Simulation summary

HSE06-D3(BJ)//r2SCAN+rVV10 gives the reaction [C5H7O2]* + Ru(EtCp)2 → EtCp* + [C5H7O2]Ru(EtCp) (Ru(EtCp)2 = bis(ethylcyclopentadienyl)ruthenium) at a full inhibitor layer of acetylacetone (enol) (bound by Hacac + NH2* → C5H7O2* + NH3; 3.4 per nm²), less one molecule per cell, on NH2/NH-terminated amorphous Si3N4 (4.3 NH2/nm², 4.3 NH/nm²) (A = 1.16 nm² per cell) (remark: not checked against measurements; from a constrained structure, not a true saddle; its edge-sharing tetrahedra may be unusually reactive; one patch of a glass that a learned potential made; the slab has a lower form) a transition-state energy relative to the separated reactants of 6.14 eV and a reaction barrier from the adsorbed state of 6.99 eV.
PBE0-D3(BJ) on r2SCAN+rVV10 geometries gives the reaction Si-H + NH3 → Si-NH2 + H2 of one molecule with one Si-H bond in hydrogenated amorphous silicon nitride (SiN:H) with 20% H (modelled as Si44N62H26) (at one 1.48 Å bond picked as typical, with the attacked Si bonded to H at 1.48, N at 1.73, N at 1.74 and N at 1.81 Å, and the leaving H to 1 Si) (remark: barely checked against measurements; the glass is a bond-switching model; probably about 0.2 eV too low, to judge by coupled cluster on molecules; includes a lasting rearrangement of the glass) a reaction barrier measured from the free molecule and the empty glass of 1.70 eV.
rev-vdW-DF2//r2SCAN+rVV10 gives the reaction Ru(EtCp)2 → Ru(EtCp)* + EtCp* (Ru(EtCp)2 = bis(ethylcyclopentadienyl)ruthenium) at a full inhibitor layer of 3-hexyne (bound by hexyne → C6H9* + ½ H2; 3.4 per nm²) on bare W(110) (1.48 nm² cell) (remark: not checked against measurements; from a constrained structure, not a true saddle; its electronic state is in doubt) a transition-state energy relative to the separated reactants of 8.44 eV, a reaction barrier from the adsorbed state of 9.11 eV and an increase in TS energy caused by the inhibitor, relative to the uninhibited surface, each at its best site of 11.33 eV.
rev-vdW-DF2//r2SCAN+rVV10 predicts that the reaction [C4H12NSi]* + Ru(tmm)(CO)3 → [C4H12NSi]Ru(tmm)(CO)2* + CO (Ru(tmm)(CO)3 = tricarbonyl(trimethylenemethane)ruthenium) at a full inhibitor layer of bis(dimethylamino)dimethylsilane (bound by SiMe2(NMe2)2 + H* → SiC4H12N* + C2H7N; 1.8 per nm²), less one molecule per cell, on a-Al2O3 with a surface OH coverage of 7.2 per nm² (A = 1.11 nm² per cell) (remark: not checked against measurements; an unconfirmed saddle; one patch of a glass that a learned potential made; the slab has a lower form) has a transition-state energy relative to the separated reactants of 1.38 eV and a reaction barrier from the adsorbed state of 2.06 eV.
rev-vdW-DF2//r2SCAN+rVV10 predicts that the reaction Ru(EtCp)2 → Ru(EtCp)* + EtCp* (Ru(EtCp)2 = bis(ethylcyclopentadienyl)ruthenium) at a full inhibitor layer of iodoethane (bound by EtI → C2H5* + I*; 2.7 per nm²), less one molecule per cell, on bare copper(111) (A = 1.48 nm² per cell) (remark: not checked against measurements; an unconfirmed saddle; the inhibitors move aside, over an unknown barrier) has a transition-state energy relative to the separated reactants of 1.56 eV, a reaction barrier from the adsorbed state of 2.49 eV and an increase in TS energy caused by the inhibitor, relative to the uninhibited surface, each at its best site of 1.46 eV.
r2SCAN on r2SCAN+rVV10 geometries gives the reaction Al-N + NH3 → Al-NH2 + H-N of one molecule with one Al-N bond in amorphous AlN (at one 1.84 Å bond picked as typical, with the attacked Al bonded to 4 N, and the leaving N to 4 Al at angles of 85°, 126° and 129° to the bond) (remark: barely checked against measurements; a learned potential made the glass; other bonds change too; probably about 0.2 eV too low, to judge by coupled cluster on molecules; the search is unsure in glasses with a metal; the attacked bond doesn't fully break; includes a lasting rearrangement of the glass) a reaction barrier measured from the free molecule and the empty glass of 3.25 eV.
rev-vdW-DF2//r2SCAN+rVV10 predicts that the reaction MoO2Cl2 → MoO2Cl* + Cl* at a full inhibitor layer of 3-hexyne (bound by hexyne → C6H9* + ½ H2; 3.0 per nm²) on bare Pt(111) (1.67 nm² cell) (remark: not checked against measurements; an unconfirmed saddle) has a transition-state energy relative to the separated reactants of 1.64 eV, a reaction barrier from the adsorbed state of 2.27 eV and an increase in TS energy caused by the inhibitor, relative to the uninhibited surface, each at its best site of 2.73 eV.
optB88-vdW//r2SCAN+rVV10 predicts that the reaction O-[C3H9Si]* + MoO2Cl2 → O-MoO2Cl* + [C3H9Si]Cl at a full inhibitor layer of (dimethylamino)trimethylsilane (bound by SiMe3(NMe2) + H* → SiC3H9* + C2H7N; 2.8 per nm²), less one molecule per cell, on amorphous SiO2 with 4.1 OH per nm² (1.45 nm² cell) (remark: not checked against measurements; one patch of a glass that a learned potential made; the slab has a lower form) has a transition-state energy relative to the separated reactants of 0.89 eV, a reaction barrier from the adsorbed state of 1.42 eV, a ΔE_rxn (separated reactants → adsorbed products) of -0.41 eV and a reaction energy to the fully separated products, referenced to the separated reactants of 0.43 eV.
rev-vdW-DF2//r2SCAN+rVV10 predicts that the reaction Mo(PhEt)2 → C16H19Mo* + H* (by C-H scission; Mo(PhEt)2 = bis(ethylbenzene)molybdenum) on bare molybdenum(110) (A = 1.12 nm² per cell) (remark: r2SCAN+rVV10 missed its lab check on barriers; a lower path may exist; a structure isn't fully relaxed; crowded by its periodic images) has a transition-state energy relative to the separated reactants of -3.09 eV.
r2SCAN on r2SCAN+rVV10 geometries gives the reaction Si-N + H2O → Si-OH + H-N of one molecule with one Si-N bond in amorphous SiCN:H with a hydrogen content of 21 at.% (simulation cell Si46N32C26H28) (for one 1.84 Å bond between the attacked Si (bound to 1 N, 3 C) and the leaving N (bound to 3 Si, at 84° and 132° to the bond), selected for a low-energy transition state) (remark: barely checked against measurements; the glass is a bond-switching model; this glass's gap and easiest reactions may be those of defects; probably about 0.2 eV too low, to judge by coupled cluster on molecules) a reaction barrier measured from the free molecule and the empty glass of 0.21 eV and a barrier height from the molecule's lowest-energy configuration adjacent to the bond of 0.45 eV.
rev-vdW-DF2//r2SCAN+rVV10 predicts that the reaction [C8H10N]* + Ru(EtCp)2 → EtCp* + [C8H10N]Ru(EtCp)* (Ru(EtCp)2 = bis(ethylcyclopentadienyl)ruthenium) at a full inhibitor layer of N,N-dimethylaniline (bound by PhNMe2 → C8H10N* + ½ H2; 1.9 per nm²) on bare ruthenium(0001) (A = 1.57 nm² per cell) (remark: not checked against measurements; a structure isn't fully relaxed; from a constrained structure, not a true saddle) has a transition-state energy relative to the separated reactants of 6.00 eV and a reaction barrier from the adsorbed state of 6.73 eV.
r2SCAN+rVV10 gives the reaction H2(g) + CH3* → H* + CH4(g) (exchange with a surface group; the molecule's H atom bonds to the surface group's C atom, and the rest of the molecule stays on the surface) at a surface Ga atom on otherwise clean GaN(11-20) (a neighbouring N bears H, 1.14 nm² cell) (remark: not checked against measurements) a transition-state energy relative to the separated reactants of 1.04 eV and a reverse barrier height with respect to the products in their adsorbed state of 1.14 eV.
rev-vdW-DF2 on r2SCAN+rVV10 geometries gives the reaction Si-O + H2O → Si-OH + H-O of one molecule with one Si-O bond in vitreous La2Si2O7 (lowest value found among bonds of this type) (remark: barely checked against measurements; a learned potential made the glass; probably about 0.2 eV too low, to judge by coupled cluster on molecules; the search is unsure in glasses with a metal; the attacked bond doesn't fully break) a reaction barrier measured from the free molecule and the empty glass of 0.14 eV.
PBE0-D3(BJ) on r2SCAN+rVV10 geometries gives the reaction Ti-O + NH3 → Ti-NH2 + H-O of one molecule with one Ti-O bond in vitreous TiO2 (for one 1.92 Å Ti–O bond chosen for its low-energy transition state, attacked Ti coordinated by 5 O, leaving O by 3 Ti, Ti–O–Ti angles 105° and 114° to that bond) (remark: barely checked against measurements; a learned potential made the glass; other bonds change too; probably about 0.2 eV too low, to judge by coupled cluster on molecules; the search is unsure in glasses with a metal; the attacked bond doesn't fully break) a reaction barrier measured from the free molecule and the empty glass of 0.54 eV.
HSE06-D3(BJ)//r2SCAN+rVV10 predicts that the reaction [C4H10O3P]H* + HfCp(NMe2)3 → [C4H10O3P]Hf(C5H5)(NMe2)2* + HNMe2 (HfCp(NMe2)3 = (cyclopentadienyl)tris(dimethylamido)hafnium) at a full inhibitor layer of butylphosphonic acid (bound by BuPO3H2 + OH* → PC4H10O3* + H2O; 3.3 per nm²) on a-HfO2 with a surface OH coverage of 6.7 per nm² (A = 1.19 nm² per cell) (remark: not checked against measurements; one patch of a glass that a learned potential made; the top may be a constrained point on the way into the layer) has a transition-state energy relative to the separated reactants of -0.65 eV.
optB88-vdW//r2SCAN+rVV10 gives the reaction Ru(tmm)(CO)3 → Ru(tmm)(CO)2* + CO (Ru(tmm)(CO)3 = tricarbonyl(trimethylenemethane)ruthenium) at a full inhibitor layer of acetic acid (bound by AcOH + OH* → C2H3O2* + H2O; 5.6 per nm²), less one molecule per cell, on Cu2O(100) with bridging OH at an areal density of 5.6/nm², standing in for copper's native oxide (A = 1.43 nm² per cell) (remark: not checked against measurements) a transition-state energy relative to the separated reactants of 1.62 eV, a reaction barrier from the adsorbed state of 2.48 eV, an increase in TS energy caused by the inhibitor, relative to the uninhibited surface, each at its best site of 0.96 eV, a ΔE_rxn (separated reactants → adsorbed products) of 1.53 eV and a reaction energy to the fully separated products, referenced to the separated reactants of 1.45 eV.
r2SCAN+rVV10 gives the reaction Si-O + NH3 → Si-NH2 + H-O of one molecule with one Si-O bond in SiO2 glass with six Si atoms per OH group (represented by Si36O75H6) (one representative site, d(Si–O) = 1.61 Å, ∠Si–O–Si = 156°, attacked Si bound to 4 O, leaving O to 2 Si) (remark: barely checked against measurements; the glass is a bond-switching model; probably about 0.2 eV too low, to judge by coupled cluster on molecules) a reaction barrier measured from the free molecule and the empty glass of 1.48 eV and a barrier height from the molecule's lowest-energy configuration adjacent to the bond of 1.84 eV.
r2SCAN+rVV10 gives the reaction WF6 → WF5* + F* at a full inhibitor layer of acetic acid (bound by AcOH → C2H3O2* + ½ H2; 5.6 per nm²) on bare TiN(100) (1.78 nm² cell) (remark: not checked against measurements; from a constrained structure, not a true saddle; other bonds change too; the inhibitors move aside, over an unknown barrier) a transition-state energy relative to the separated reactants of -0.33 eV and an increase in TS energy caused by the inhibitor, relative to the uninhibited surface, each at its best site of 2.79 eV.
rev-vdW-DF2 on r2SCAN+rVV10 geometries predicts that the reaction Si-Si + HF → Si-F + H-Si of one molecule with one Si-Si bond in hydrogenated amorphous Si network (H12Si108) in which 10% of the atoms are H (one typical site, d(Si–Si) = 2.36 Å, attacked Si bound to 4 Si, leaving Si to 4 Si, ∠(attacked–leaving–neighbor) = 88°, 102°, 111°) (remark: barely checked against measurements; a learned potential made the glass; some cells of the glass have a lower form; probably about 0.2 eV too low, to judge by coupled cluster on molecules; the highest of 2 saddles) has a reaction barrier measured from the free molecule and the empty glass of 1.45 eV.
rev-vdW-DF2 on r2SCAN+rVV10 geometries gives the reaction Si-N + H2O → Si-OH + H-N of one molecule with one Si-N bond in vitreous Hf2Si2O5N2 (one typical site, r(Si–N) = 1.69 Å, CN of attacked Si = 2 O + 2 N, CN of leaving N = 3 Si, θ(Si–N–Si) = 120°, 151° from the reacting bond) (remark: barely checked against measurements; a learned potential made the glass; other bonds change too; probably about 0.2 eV too low, to judge by coupled cluster on molecules; the search is unsure in glasses with a metal; the attacked bond doesn't fully break) a reaction barrier measured from the free molecule and the empty glass of 1.43 eV.
PBE0-D3(BJ) on r2SCAN+rVV10 geometries gives the reaction C=C + H2O → C(OH)-CH of one molecule with one C=C bond in a-C:H with a hydrogen content of 36 at.% (simulation cell C96H54) (at one 1.34 Å bond picked as typical, with the attacked C bonded to 1 H and 2 C, and the double bond's other C to 1 H and 2 C at angles of 119° and 121° to the bond) (remark: barely checked against measurements; the glass is a bond-switching model; probably about 0.2 eV too low, to judge by coupled cluster on molecules) a reaction barrier measured from the free molecule and the empty glass of 2.82 eV and a barrier height from the molecule's lowest-energy configuration adjacent to the bond of 2.71 eV.
optB88-vdW//r2SCAN+rVV10 predicts that the reaction Zr(NMe2)4 → Zr(NMe2)3* + NMe2* (Zr(NMe2)4 = tetrakis(dimethylamido)zirconium) at a full inhibitor layer of (dimethylamino)trimethylsilane (bound by SiMe3(NMe2) + H* → SiC3H9* + C2H7N; 3.0 per nm²), less one molecule per cell, on monoclinic ZrO2(-111), hydroxylated (4.5 bridging OH per nm²) (A = 1.33 nm² per cell) (remark: not checked against measurements; from a constrained structure, not a true saddle; other bonds change too) has a transition-state energy relative to the separated reactants of -0.43 eV, a reaction barrier from the adsorbed state of 0.80 eV and an increase in TS energy caused by the inhibitor, relative to the uninhibited surface, each at its best site of 1.01 eV.
rev-vdW-DF2 on r2SCAN+rVV10 geometries gives the reaction Si-H + HF → Si-F + H2 of one molecule with one Si-H bond in amorphous Si52N56H16 (a model of Si-rich SiN:H at 13 at.% H concentration) (at one 1.48 Å bond picked as typical, with the attacked Si bonded to 1 H, 2 N and 1 Si, and the leaving H to 1 Si) (remark: barely checked against measurements; the glass is a bond-switching model; probably about 0.2 eV too low, to judge by coupled cluster on molecules) a reaction barrier measured from the free molecule and the empty glass of 1.30 eV and a barrier height from the molecule's lowest-energy configuration adjacent to the bond of 2.04 eV.
PBE0-D3(BJ) on r2SCAN+rVV10 geometries gives the reaction Si-CH3 + HF → Si-F + CH4 of one molecule with one Si-CH3 bond in porous OSG low-k dielectric (SiCOH) with Si:CH3 = 3:2 (represented by Si27C18O45H54) (one bond chosen as representative, 1.84 Å long, coordination 3 O + 1 C at the attacked Si and 3 H + 1 Si at the leaving C, angles to the bond at that C 110°, 111°, 112°) (remark: barely checked against measurements; the glass is a bond-switching model; probably about 0.2 eV too low, to judge by coupled cluster on molecules) a reaction barrier measured from the free molecule and the empty glass of 1.60 eV and a barrier height from the molecule's lowest-energy configuration adjacent to the bond of 2.06 eV.